First-principles data

L21 Pd2ZrAl; r2SCAN meta-GGA; theoretical density 8.30 g cm⁻³; cohesive energy per atom 5.20 eV/atom; density of states at the Fermi level 0.64 per eV per atom
HfSeS (P3m1); r2SCAN+rVV10; theoretical density 6.74 g cm⁻³; energy relative to competing phases 2 meV/atom; cohesive energy per atom 5.83 eV/atom
stannite Cu2CdSiTe4; r2SCAN meta-GGA; average volume per atom 28.0 Å³ per atom
Pd5InSi (P4/mmm); r2SCAN meta-GGA; intrinsic (phonon-limited) resistivity along the easy transport direction at 300 K 7.39 μΩ·cm
K3PtH6 (P-3m1); r2SCAN meta-GGA; theoretical density 2.52 g cm⁻³; cohesive energy per atom 2.61 eV/atom
CaPtN (P-6m2); r2SCAN+rVV10, from the optical spectrum; free-carrier plasma energy 5.28 eV
NiAuSn2 (P63/mmc), treated as non-magnetic; r2SCAN meta-GGA; E_f -0.17 eV/atom
Ba2HgTeO6 (I4/m); r2SCAN+rVV10; electron DOS mass 0.37 m_0; m*_e along the lightest axis 0.36 m_0; heaviest principal electron mass 0.37 m_0; energy of the next band above the CBM at the same k-point, relative to the CBM 4.07 eV; hole DOS mass 2.61 m_0; hole effective mass in the lightest direction 1.21 m_0
Tl2CdSe2 (Ibam); r2SCAN+rVV10; static ε_r 24.6
Heusler Ru2NbAl; r2SCAN meta-GGA; magnetization M 0.00 μB/atom
KTi2OS2 (P4/mmm); r2SCAN meta-GGA; E_f -2.02 eV/atom
CuInCl4 (I-4); rev-vdW-DF2; E_f -0.97 eV/atom
Ti2Ga2C (P63/mmc); DFT (PBEsol); theoretical density 5.65 g cm⁻³; density of states at the Fermi level 0.39 per eV per atom
TlAu(CN)4 (I41/a); r2SCAN meta-GGA; average volume per atom 19.3 Å³ per atom
Rh3H8 (Pm-3m); anisotropic Eliashberg theory in PBEsol; critical temperature within the anisotropic Migdal–Eliashberg formalism 10.8 K
KW2O6 (P4/mmm); DFT (PBEsol); fraction of the positive thermal expansion canceled by negative-Grüneisen modes at 300 K (PBEsol) 10 %
Rb2LiNbO4 (Cmc21); r2SCAN meta-GGA; E_f -2.44 eV/atom
Na2HfSe3 (P-31m), gap: G0W0; G0W0@r2SCAN; calculated G0W0 direct quasiparticle gap 3.19 eV
MoRe2B (Cmcm); r2SCAN meta-GGA; E_f -0.28 eV/atom
trigonal HfMo2O8 (P-3m1); PBE0; calculated direct gap E_g^dir 5.73 eV; theoretical density 4.28 g cm⁻³
WFeP (Pnma); DFT (PBE); smallest principal value of the plasma frequency tensor 1.82 eV; ħω_p (largest principal component) 2.43 eV; v_F (rms) 1.69 10⁵ m/s; resistivity × mean free path (ρλ) 20.5 10⁻¹⁶ Ω m²; ρλ along the best axis 15.0 10⁻¹⁶ Ω m²; highest ρλ among the transport axes 26.0 10⁻¹⁶ Ω m²
Ca2PdIn (Fm-3m); DFT (PBE); calculated electronic band gap 0.00 eV
BeB2S4 (I-42m); r2SCAN meta-GGA; theoretical density 2.70 g cm⁻³; cohesive energy per atom 4.61 eV/atom
Rb2(NO2)Cl (Pmc21); DD-RSH-CAM with spin-orbit coupling; calculated electronic band gap 7.71 eV